Sr2NiCu3Si2 [P3m1] by r²SCAN+rVV10 => formation energy from the elements -0.36 eV/atom
In$_2$GaS$_4$ [P2$_1$/m] by PET-OMat-S (machine-learned potential) (remark: doubtful: it includes the strain energy of another functional's geometry) => formation energy from the elements -0.49 eV/atom
Au3InSb2 [I4/mmm] by MACE-MPA-0 (machine-learned potential) => formation energy from the elements -0.10 eV/atom
Zr$_3$Zn$_2$O [P4$_1$32] by LDA (remark: doubtful: it includes the strain energy of another functional's geometry) => formation energy from the elements -1.21 eV/atom